Crystal & Symmetry & System & Method & Remark & Result \\
\hline
NbAu & Pnma, orthorhombic & - & HSE & - & N(E) within ~0.4 eV of E$_{F}$ 0.588 states/eV per atom \\
Cr5B3 & I4/mcm & +1.5% biaxial strain in the (001) plane & LDA & - & N(E) within ~0.4 eV of E$_{F}$ 0.837 states/eV per atom \\
Pt$_{6}$AlIn & P4/mmm, tetragonal & P4/mmm order with 67% unlike pairs & HSE & - & N(E) within ~0.4 eV of E$_{F}$ 0.523 states/eV per atom \\
Fe$_{2}$Au$_{5}$Si & Pbam, orthorhombic & - & optB88-vdW & not the ground state & N(E) within ~0.4 eV of E$_{F}$ 0.830 states/eV per atom; spin polarisation near the Fermi level -62.38 %; largest atomic spin magnetic moment 2.873 μ_B \\
BaSrAg$_{2}$AsSb & Imm2, orthorhombic & - & LDA & - & N(E) within ~0.4 eV of E$_{F}$ 0.095 states/eV per atom \\
Ag3BiSe4 & Pmm2 & - & WC & - & N(E) within ~0.4 eV of E$_{F}$ 0.676 states/eV per atom \\
ZrIrCuAl & P$\bar{4}$3m, cubic & - & HSE & - & N(E) within ~0.4 eV of E$_{F}$ 0.439 states/eV per atom \\
Ta3O8 & Pmma & +1.5% uniaxial strain along [010] & HSEsol & - & N(E) within ~0.4 eV of E$_{F}$ 0.321 states/eV per atom; strain energy per atom 5.881 meV atom⁻¹; tension-positive uniaxial stress 9.383 GPa \\
HfZr$_{2}$NbO$_{8}$ & I4/mmm, tetragonal & - & TASK & doubtful: a missing or small moment may come from starting with too little spin, or none & N(E) within ~0.4 eV of E$_{F}$ 0.400 states/eV per atom \\
MgSc$_{5}$Ni$_{3}$Au$_{3}$ & Imm2, orthorhombic & on the lattice of MgSc5Cu3Ni3 & HSE & - & N(E) within ~0.4 eV of E$_{F}$ 0.460 states/eV per atom \\
Ge3Bi2Se3Te3 & R3m & - & rev-vdW-DF2 & - & N(E) within ~0.4 eV of E$_{F}$ 0.220 states/eV per atom \\
V$_{2}$Sn$_{3}$Se$_{10}$ & P$\bar{3}$m1, trigonal & - & rVV10 & - & N(E) within ~0.4 eV of E$_{F}$ 0.497 states/eV per atom; spin polarisation near the Fermi level 66.55 %; largest atomic spin magnetic moment 1.456 μ_B \\
ZrTiTa$_{12}$W$_{2}$ & Fm$\bar{3}$, cubic & +3% uniaxial strain along [110], other dimensions held & GGA-PBEsol & - & N(E) within ~0.4 eV of E$_{F}$ 1.023 states/eV per atom; strain energy per atom 12.42 meV atom⁻¹; tension-positive uniaxial stress 7.499 GPa \\
Ag3Ge & Pmmn & - & vdW-DF & - & N(E) within ~0.4 eV of E$_{F}$ 0.268 states/eV per atom \\
ZrCrSi$_{4}$C$_{6}$ & Pmm2, orthorhombic & -2% uniaxial strain along [001] & GGA-PBEsol & - & N(E) within ~0.4 eV of E$_{F}$ 0.238 states/eV per atom; spin polarisation near the Fermi level 7.99 %; largest atomic spin magnetic moment 0.745 μ_B; strain energy per atom 3.403 meV atom⁻¹; tension-positive uniaxial stress -4.715 GPa \\
C$_{12}$H$_{12}$Br$_{4}$CuN$_{2}$ & P$\bar{1}$, triclinic & - & r²SCAN & - & N(E) within ~0.4 eV of E$_{F}$ 0.086 states/eV per atom \\